Calculated properties

## PbGe2O6 (No. 162)
r2SCAN+rVV10 results
magnetic moment: 0.00 μB per atom

## ThRu3Si2 (No. 191)
r2SCAN+rVV10 results
magnetic moment: 0.00 μB per atom

## CaPr2Pt2 (No. 148)
DFT-r2SCAN results
remark: 4f moments left out
magnetic moment: 0.00 μB per atom

## Li3CuSiS4 (No. 62)
DFT-r2SCAN results
magnetic moment: 0.00 μB per atom

## CsNi2S4 (R-3m)
DFT-PBE results
magnetic moment: 0.00 μB per atom

## BaIn2Te4 (No. 66)
r2SCAN+rVV10 results
magnetic moment: 0.00 μB per atom

## CsRhPbSn3 (No. 42)
DFT-PBE results
magnetic moment: 0.00 μB per atom

## CeIr2B2 (No. 139)
DFT (LDA) results
magnetic moment: 0.06 μB per atom

## CaTaB4 (P6/mmm)
DFT-PBE results
magnetic moment: 0.00 μB per atom

## WIr2 (Pnma)
DFT (LDA) results
magnetic moment: 0.00 μB per atom

## NiPtO4 (No. 10)
r2SCAN+rVV10 results
magnetic moment: 0.00 μB per atom

## LaCuAl3 (No. 107)
DFT-r2SCAN results
magnetic moment: 0.00 μB per atom

## CsCl-type AgCd
DFT-r2SCAN results
magnetic moment: 0.00 μB per atom

## AlHF2 (P-1)
r2SCAN+rVV10 results
magnetic moment: 0.00 μB per atom

## Ti2CuHg (No. 99)
DFT-r2SCAN results
magnetic moment: 0.00 μB per atom

## InCl (No. 129)
r2SCAN+rVV10 results
magnetic moment: 0.00 μB per atom

## ScAl3SiC4 (No. 156)
DFT-r2SCAN results
magnetic moment: 0.00 μB per atom

## CaSbO2I (Cmmm)
DFT-r2SCAN results
magnetic moment: 0.00 μB per atom

## C16 Zr2Fe
DFT-PBE results
magnetic moment: 0.00 μB per atom

## Ag9GaS6 (P213)
r2SCAN+rVV10 results
magnetic moment: 0.00 μB per atom

## ZnIr2S4 (No. 227)
DFT-r2SCAN results
magnetic moment: 0.00 μB per atom

## Pd5B2 (No. 15)
DFT-r2SCAN results
magnetic moment: 0.00 μB per atom

## Eu2O2S (No. 164)
DFT-r2SCAN results
magnetic moment: 2.40 μB per atom

## IrGa3 (Cmcm)
DFT-r2SCAN results
magnetic moment: 0.00 μB per atom

## Ba2Sr2Cu13 (No. 166)
DFT-PBE results
magnetic moment: 0.00 μB per atom

## SbPO4 (No. 11)
BEEF-vdW results
magnetic moment: 0.00 μB per atom

## Zr3N4 (No. 10)
DFT-r2SCAN results
magnetic moment: 0.00 μB per atom

## CaPdSi3 (No. 107)
DFT-r2SCAN results
magnetic moment: 0.00 μB per atom

## Li3AgTe2 (Ibam)
DFT-r2SCAN results
magnetic moment: 0.00 μB per atom

## ZrPt2P2 (P-3m1)
DFT-r2SCAN results
magnetic moment: 0.00 μB per atom

## La2SbI2 (No. 164)
vdW-DF3-opt2 results
magnetic moment: 0.00 μB per atom

## NdIrSi (I41md)
DFT-r2SCAN results
remark: 4f moments left out
magnetic moment: 0.00 μB per atom